{"compound": "a-InGaZnO4 at a low density of 5.24 g/cm³", "system": "O atom (bonded to 3 In at 2.08 to 2.26 Å), undefected host, quenched structure no. 5", "method": "r2SCAN with semicore states", "remark": "such values missed their lab check; a learned potential made the glass", "nuclear quadrupole coupling constant C_Q of ¹⁷O [MHz]": -2.18}